gas-phase oxidative addition Ir(MeCp) + CH3OH → IrH(CH3O)(MeCp) by transition-state theory with Eckart tunneling on ωB97M-V//ωB97X-D3(BJ) (remark: this method missed its lab check on rates; needs a change of spin, so may be far slower; overstated, as the saddle lies below the reactants; may be far slower at low pressure; strong spin-orbit coupling is left out) => log10 of the singlet-channel high-pressure limiting rate coefficient in cm³ molecule⁻¹ s⁻¹ at 100 °C -9.4, log10 of the singlet-channel high-pressure limiting rate coefficient in cm³ molecule⁻¹ s⁻¹ at 200 °C -9.5, log10 of the singlet-channel high-pressure limiting rate coefficient in cm³ molecule⁻¹ s⁻¹ at 300 °C -10.1, log10 of the singlet-channel high-pressure limiting rate coefficient in cm³ molecule⁻¹ s⁻¹ at 400 °C -10.8
homogeneous gas reaction MoO2Br2 + H → MoO2Br + HBr (abstraction by H) by transition-state theory with Eckart tunneling on r²SCAN-D4//ωB97X-D3(BJ) (remark: not checked against measurements; a far lower saddle may exist; another path may be far faster) => log10(k_∞/cm³ molecule⁻¹ s⁻¹) at 100 °C -12.5, log10(k_∞/cm³ molecule⁻¹ s⁻¹) at 200 °C -12.1, log10(k_∞/cm³ molecule⁻¹ s⁻¹) at 300 °C -11.8, log10(k_∞/cm³ molecule⁻¹ s⁻¹) at 400 °C -11.6
the gas-phase reaction HfCl4 + cyclo[OSiH2OSiH2OSiH2OSiH2] → Hf(OSiH2OSiH2OSiH2OSiH2Cl)Cl3, second reactant: a molecular model of a siloxane ring of four Si; surface modeled: silica by transition-state theory with Eckart tunneling on r²SCAN-D4//ωB97X-D3(BJ) (remark: not checked against measurements; another of the model's groups binds in the highest saddle, which may lie too low) => log10(k_∞/cm³ molecule⁻¹ s⁻¹) at 100 °C -21.9, log10(k_∞/cm³ molecule⁻¹ s⁻¹) at 200 °C -20.5, log10(k_∞/cm³ molecule⁻¹ s⁻¹) at 300 °C -19.6, log10(k_∞/cm³ molecule⁻¹ s⁻¹) at 400 °C -19.0
the gas-phase silylation HfI4 + SiH4 → Hf(SiH3)I3 + HI by transition-state theory with Eckart tunneling on PBE0-D3(BJ)//ωB97X-D3(BJ) (remark: not checked against measurements) => log10(k_∞/cm³ molecule⁻¹ s⁻¹) at 100 °C -37.3, log10(k_∞/cm³ molecule⁻¹ s⁻¹) at 200 °C -31.9, log10(k_∞/cm³ molecule⁻¹ s⁻¹) at 300 °C -28.3, log10(k_∞/cm³ molecule⁻¹ s⁻¹) at 400 °C -25.8
the gas-phase abstraction RhCl3 + H → RhCl2 + HCl by transition-state theory with Eckart tunneling on ωB97M-V//ωB97X-D3(BJ) (remark: not checked against measurements; in ωB97M-V at 300 °C it's limited by collisions, so only an upper bound; a ground state's spin is unsure; needs a change of spin, so may be far slower; overstated, as the saddle lies below the reactants) => base-10 logarithm of the bimolecular rate constant (cm³ molecule⁻¹ s⁻¹) on the doublet potential energy surface at 100 °C in the high-pressure limit -8.7, base-10 logarithm of the bimolecular rate constant (cm³ molecule⁻¹ s⁻¹) on the doublet potential energy surface at 200 °C in the high-pressure limit -8.6, base-10 logarithm of the bimolecular rate constant (cm³ molecule⁻¹ s⁻¹) on the doublet potential energy surface at 300 °C in the high-pressure limit -8.6, base-10 logarithm of the bimolecular rate constant (cm³ molecule⁻¹ s⁻¹) on the doublet potential energy surface at 400 °C in the high-pressure limit -8.5
the gas-phase reaction RuCp2 + SiCl(OSiH3)3 → RuCpCl + Si(OSiH3)3(cyclo[CHCHCHCHCH]), second reactant: a molecular model of a chloride; surface modeled: silica by transition-state theory with Eckart tunneling on r²SCAN-D4//ωB97X-D3(BJ) (remark: not checked against measurements) => log10(k_∞/cm³ molecule⁻¹ s⁻¹) at 100 °C -47.0, log10(k_∞/cm³ molecule⁻¹ s⁻¹) at 200 °C -40.6, log10(k_∞/cm³ molecule⁻¹ s⁻¹) at 300 °C -36.3, log10(k_∞/cm³ molecule⁻¹ s⁻¹) at 400 °C -33.3
ligand-exchange pathway from BCl3 + AlH(CH3)2 to BHCl2 + Al(CH3)2Cl in the gas phase by transition-state theory with Eckart tunneling on PBE0-D3(BJ)//ωB97X-D3(BJ) (remark: not checked against measurements; in ωB97M-V at 300 °C it's limited by collisions, so only an upper bound; overstated, as the saddle lies below the reactants) => log10(k_∞/cm³ molecule⁻¹ s⁻¹) at 100 °C -9.5, log10(k_∞/cm³ molecule⁻¹ s⁻¹) at 200 °C -9.4, log10(k_∞/cm³ molecule⁻¹ s⁻¹) at 300 °C -9.4, log10(k_∞/cm³ molecule⁻¹ s⁻¹) at 400 °C -9.3
gas-phase reaction MoCl5 + Si(OH)(CH3)(OSiH3)2 → Mo(OSi(CH3)(OSiH3)2)Cl4 + HCl, second reactant: a molecular model of a silanol beside a methyl; surface modeled: a low-k organosilicate by transition-state theory with Eckart tunneling on PBE0-D3(BJ)//ωB97X-D3(BJ) (remark: not checked against measurements; overstated, as the saddle lies below the reactants) => log10(k_∞/cm³ molecule⁻¹ s⁻¹) at 100 °C -15.7, log10(k_∞/cm³ molecule⁻¹ s⁻¹) at 200 °C -16.0, log10(k_∞/cm³ molecule⁻¹ s⁻¹) at 300 °C -16.2, log10(k_∞/cm³ molecule⁻¹ s⁻¹) at 400 °C -16.3